Calculations on W$_{2}$Tc$_{5}$Ge$_{2}$ in Cmcm with DFT (r2SCAN) yield a net magnetization of 0.00 μB per atom.
With DFT (r2SCAN), we obtain for ordered CoGa$_{0.5}$Al$_{0.5}$ in Fm$\bar{3}$m a net magnetization of 0.00 μB per atom.
With DFT (r2SCAN), we obtain for NaHoF4 in C2 (remark: 4f moments left out) a net magnetization of 0.00 μB per atom.
Calculations on Y$_{7}$O$_{6}$F$_{9}$ in Pc with DFT (r2SCAN) yield a net magnetization of 0.00 μB per atom.
With DFT (r2SCAN), we obtain for MgBeS2 in I-42d a net magnetization of 0.00 μB per atom.
Calculations on Ca4GaSe3 in Cmcm with DFT (r2SCAN) yield a net magnetization of 0.00 μB per atom.
With DFT (r2SCAN), we obtain for MnPdTe in Pnma a net magnetization of 0.00 μB per atom.
Calculations on Ba$_{3}$Gd$_{2}$W$_{2}$O$_{12}$ in Pn$\bar{3}$m with hybrid DFT (HSE06) (remark: the magnetic order is undecided) yield a net magnetization of 0.74 μB per atom.